DFT results

Zr₂NbC₂N (P3̄m1) by r2SCAN+SOC -> electronic density of states near the Fermi level (within about 0.2 eV) 0.247 states/eV per atom
CsFe₂As₂ (I4/mmm), (101) surface, 7.2 Å film by DFT (PBEsol) -> electronic density of states near the Fermi level (within about 0.2 eV) 0.810 states/eV per atom, spin polarisation in the vicinity of the Fermi level -50.06 %, largest atomic spin magnetic moment 2.149 μ_B